{"compound": "CuCrTeO₆", "space_group": "#102", "method": "r²SCAN", "single-axis rms displacement u_rms (Cu, 0 K) [Å]": 0.036, "single-axis rms displacement u_rms (Cr, 0 K) [Å]": 0.036, "single-axis rms displacement u_rms (Te, 0 K) [Å]": 0.027, "single-axis rms displacement u_rms (O, 0 K) [Å]": 0.055}
{"compound": "NiCr2S4", "space_group": "C2/m", "method": "r²SCAN", "single-axis rms displacement u_rms (Ni, 0 K) [Å]": 0.046, "single-axis rms displacement u_rms (Cr, 0 K) [Å]": 0.042, "single-axis rms displacement u_rms (S, 0 K) [Å]": 0.047}